Simulation summary

CaRu2GeAs [I4mm, no. 107], (100) plane strained biaxially by +1% by PBEsol -> wavenumber of the lowest-lying optical phonon at the Brillouin zone centre (negative if imaginary) 137.8 cm-1